## NbRhO4 in P2/c, monoclinic, (0 0 1) face, 12.8-Å-thick slab
vdW-DF-cx results
electron affinity: 5.56 eV

## Li4SeO5 in C2/c, monoclinic, (0 0 1) face, 3.9-Å-thick slab
TASK results
electron affinity: 0.93 eV